DFT results

Within r2SCAN+rVV10, W(110) with adsorbed F2 and no other surface species or termination layer (coverage 0.88 per nm², reacted: split into 2 × F (on W), 1 F-F bond opened) is found to have a shortest bond from adsorbate F to surface W of 2.11 Å.